## tetragonal AuZnCuSiTe4 (space group I-4), temperature: 600, bands: hse06, carriers: holes, doping: 19
derived from AMSET without the carriers' screening of phonons (r²SCAN's bands fitted to HSE06's, with spin-orbit coupling), and from the phonons' Boltzmann equation (r²SCAN) results
ZT_max (p-type, T = 600 K, κ_ph scaled from 300 K): 1.43

## sulvanite-type copper tantalum telluride, temperature: 300
derived from AMSET without the carriers' screening of phonons (r²SCAN's bands fitted to HSE06's, with spin-orbit coupling), and from the phonons' Boltzmann equation (r²SCAN) results
ZT_max (p-type, T = 600 K, κ_ph scaled from 300 K): 0.75

## cubic AuBa2P (space group Fm-3m), temperature: 600, bands: hse06, carriers: holes, doping: 19
derived from AMSET without the carriers' screening of phonons (r²SCAN's bands fitted to HSE06's, with spin-orbit coupling), and from the phonons' Boltzmann equation (r²SCAN+rVV10) results
ZT_max (p-type, T = 600 K, κ_ph scaled from 300 K): 1.81

## triclinic Cd5Mg3Se16 (space group P1), temperature: 300
derived from AMSET without the carriers' screening of phonons (r²SCAN's bands fitted to HSE06's, with spin-orbit coupling), and from the phonons' Boltzmann equation (r²SCAN+rVV10) results
ZT_max (p-type, T = 600 K, κ_ph scaled from 300 K): 0.8

## orthorhombic SnThNSeI (space group Pmmn), temperature: 300
derived from AMSET without the carriers' screening of phonons (r²SCAN's bands fitted to HSE06's, with spin-orbit coupling), and from the phonons' Boltzmann equation (r²SCAN+rVV10) results
ZT_max (p-type, T = 600 K, κ_ph scaled from 300 K): 0.32

## tetragonal InNaSb2 (space group P-42_1m), temperature: 600, bands: hse06, carriers: holes, doping: 19
derived from AMSET without the carriers' screening of phonons (r²SCAN's bands fitted to HSE06's, with spin-orbit coupling), and from the phonons' Boltzmann equation (r²SCAN+rVV10) results
ZT_max (p-type, T = 600 K, κ_ph scaled from 300 K): 1.15

## tetragonal In2HgTe4 (space group P-42c), temperature: 300
derived from AMSET without the carriers' screening of phonons (r²SCAN's bands fitted to HSE06's, with spin-orbit coupling), and from the phonons' Boltzmann equation (r²SCAN+rVV10) results
ZT_max (p-type, T = 600 K, κ_ph scaled from 300 K): 0.76

## tetragonal TaCuAg2Te4 (space group P-42m), temperature: 600, bands: hse06, carriers: holes, doping: 19
derived from AMSET without the carriers' screening of phonons (r²SCAN's bands fitted to HSE06's, with spin-orbit coupling), and from the phonons' Boltzmann equation (r²SCAN) results
ZT_max (p-type, T = 600 K, κ_ph scaled from 300 K): 0.74

## LiZrPdIn (space group F-43m), temperature: 600, bands: hse06, carriers: holes, doping: 19
derived from AMSET without the carriers' screening of phonons (r²SCAN's bands fitted to HSE06's, with spin-orbit coupling), and from the phonons' Boltzmann equation (r²SCAN) results
ZT_max (p-type, T = 600 K, κ_ph scaled from 300 K): 0.84

## triclinic Hg4As3P5 (space group P1), temperature: 300
derived from AMSET without the carriers' screening of phonons (r²SCAN's bands fitted to HSE06's, with spin-orbit coupling), and from the phonons' Boltzmann equation (r²SCAN+rVV10) results
ZT_max (p-type, T = 600 K, κ_ph scaled from 300 K): 1.70

## rhombohedral CeBaAs2 (space group R-3m), temperature: 300
derived from AMSET without the carriers' screening of phonons (r²SCAN's bands fitted to HSE06's, with spin-orbit coupling), and from the phonons' Boltzmann equation (r²SCAN+rVV10) results
ZT_max (p-type, T = 600 K, κ_ph scaled from 300 K): 0.24

## WTe2 (space group P63/mmc), temperature: 300
derived from AMSET without the carriers' screening of phonons (r²SCAN's bands fitted to HSE06's, with spin-orbit coupling), and from the phonons' Boltzmann equation (r²SCAN+rVV10) results
ZT_max (p-type, T = 600 K, κ_ph scaled from 300 K): 0.31

## monoclinic Sn4ZnNa2Ge (space group Cc), temperature: 600, bands: hse06, carriers: holes, doping: 19
derived from AMSET without the carriers' screening of phonons (r²SCAN's bands fitted to HSE06's, with spin-orbit coupling), and from the phonons' Boltzmann equation (r²SCAN) results
ZT_max (p-type, T = 600 K, κ_ph scaled from 300 K): 1.71

## O1-nickel(IV) oxide
derived from AMSET without the carriers' screening of phonons (r²SCAN's bands fitted to HSE06's, with spin-orbit coupling), and from the phonons' Boltzmann equation (r²SCAN+U+rVV10) results
ZT_max (p-type, T = 600 K, κ_ph scaled from 300 K): 0.010

## cubic Sc4C3 (space group I-43d)
derived from AMSET without the carriers' screening of phonons (r²SCAN's bands fitted to HSE06's, with spin-orbit coupling), and from the phonons' Boltzmann equation (r²SCAN) results
ZT_max (p-type, T = 600 K, κ_ph scaled from 300 K): 0.24

## rhombohedral Sn2CuIr2ZrHfLi (space group R3m), temperature: 300
derived from AMSET without the carriers' screening of phonons (r²SCAN's bands fitted to HSE06's, with spin-orbit coupling), and from the phonons' Boltzmann equation (r²SCAN+rVV10) results
ZT_max (p-type, T = 600 K, κ_ph scaled from 300 K): 2.74

## orthorhombic Ca5Sb2Te2 (space group Cmce)
derived from AMSET without the carriers' screening of phonons (r²SCAN's bands fitted to HSE06's, with spin-orbit coupling), and from the phonons' Boltzmann equation (r²SCAN+rVV10) results
ZT_max (p-type, T = 600 K, κ_ph scaled from 300 K): 0.28

## tetragonal GaAuZn2Te4 (space group I-42m), temperature: 300
derived from AMSET without the carriers' screening of phonons (r²SCAN's bands fitted to HSE06's, with spin-orbit coupling), and from the phonons' Boltzmann equation (r²SCAN+rVV10) results
ZT_max (p-type, T = 600 K, κ_ph scaled from 300 K): 0.96

## Cs3In13As10 (space group R3m), temperature: 300
derived from AMSET without the carriers' screening of phonons (r²SCAN's bands fitted to HSE06's, with spin-orbit coupling), and from the phonons' Boltzmann equation (r²SCAN+rVV10) results
ZT_max (p-type, T = 600 K, κ_ph scaled from 300 K): 0.99

## CaPb4Se5 (space group I4/m), temperature: 600, bands: hse06, carriers: holes, doping: 19
derived from AMSET without the carriers' screening of phonons (r²SCAN's bands fitted to HSE06's, with spin-orbit coupling), and from the phonons' Boltzmann equation (r²SCAN+rVV10) results
ZT_max (p-type, T = 600 K, κ_ph scaled from 300 K): 0.99

## orthorhombic ZnCdSb2 (space group Pca2_1), temperature: 300
derived from AMSET without the carriers' screening of phonons (r²SCAN's bands fitted to HSE06's, with spin-orbit coupling), and from the phonons' Boltzmann equation (r²SCAN) results
ZT_max (p-type, T = 600 K, κ_ph scaled from 300 K): 1.26

## monoclinic In2AgNaSe4 (space group P2/c)
derived from AMSET without the carriers' screening of phonons (r²SCAN's bands fitted to HSE06's, with spin-orbit coupling), and from the phonons' Boltzmann equation (r²SCAN+rVV10) results
ZT_max (p-type, T = 600 K, κ_ph scaled from 300 K): 1.42

## tetragonal MgCu2O4 (space group I4_1/amd)
derived from AMSET without the carriers' screening of phonons (r²SCAN's bands fitted to HSE06's, with spin-orbit coupling), and from the phonons' Boltzmann equation (r²SCAN+U) results
ZT_max (p-type, T = 600 K, κ_ph scaled from 300 K): 0.030

## cubic Cu3AgO2 (space group I4_132), temperature: 600, bands: hse06, carriers: holes, doping: 19
derived from AMSET without the carriers' screening of phonons (r²SCAN's bands fitted to HSE06's, with spin-orbit coupling), and from the phonons' Boltzmann equation (r²SCAN+U) results
ZT_max (p-type, T = 600 K, κ_ph scaled from 300 K): 0.4

## orthorhombic tin(II) tungstate
derived from AMSET without the carriers' screening of phonons (r²SCAN's bands fitted to HSE06's, with spin-orbit coupling), and from the phonons' Boltzmann equation (r²SCAN) results
ZT_max (p-type, T = 600 K, κ_ph scaled from 300 K): 0.18

## orthorhombic SnAu2BaS4 (space group I222)
derived from AMSET without the carriers' screening of phonons (r²SCAN's bands fitted to HSE06's, with spin-orbit coupling), and from the phonons' Boltzmann equation (r²SCAN+rVV10) results
ZT_max (p-type, T = 600 K, κ_ph scaled from 300 K): 0.25

## rhombohedral BiYTe3 (space group R-3m), temperature: 300
derived from AMSET without the carriers' screening of phonons (r²SCAN's bands fitted to HSE06's, with spin-orbit coupling), and from the phonons' Boltzmann equation (r²SCAN+rVV10) results
ZT_max (p-type, T = 600 K, κ_ph scaled from 300 K): 0.29

## Y4Rh3PtSbTe3 (space group R3m), temperature: 300
derived from AMSET without the carriers' screening of phonons (r²SCAN's bands fitted to HSE06's, with spin-orbit coupling), and from the phonons' Boltzmann equation (r²SCAN+rVV10) results
ZT_max (p-type, T = 600 K, κ_ph scaled from 300 K): 0.78

## monoclinic In3SbTe3 (space group Cm), temperature: 300
derived from AMSET without the carriers' screening of phonons (r²SCAN's bands fitted to HSE06's, with spin-orbit coupling), and from the phonons' Boltzmann equation (r²SCAN+rVV10) results
ZT_max (p-type, T = 600 K, κ_ph scaled from 300 K): 0.52

## tetragonal RaTe3 (space group P-42_1m), temperature: 300
derived from AMSET without the carriers' screening of phonons (r²SCAN's bands fitted to HSE06's, with spin-orbit coupling), and from the phonons' Boltzmann equation (r²SCAN+rVV10) results
ZT_max (p-type, T = 600 K, κ_ph scaled from 300 K): 0.89

## orthorhombic SnPbCaTe3 (space group Imm2), temperature: 600, bands: hse06, carriers: holes, doping: 19
derived from AMSET without the carriers' screening of phonons (r²SCAN's bands fitted to HSE06's, with spin-orbit coupling), and from the phonons' Boltzmann equation (r²SCAN+rVV10) results
ZT_max (p-type, T = 600 K, κ_ph scaled from 300 K): 0.82

## orthorhombic TiCu2Te3 (space group Pmmn), temperature: 300
derived from AMSET without the carriers' screening of phonons (r²SCAN's bands fitted to HSE06's, with spin-orbit coupling), and from the phonons' Boltzmann equation (r²SCAN+rVV10) results
ZT_max (p-type, T = 600 K, κ_ph scaled from 300 K): 1.24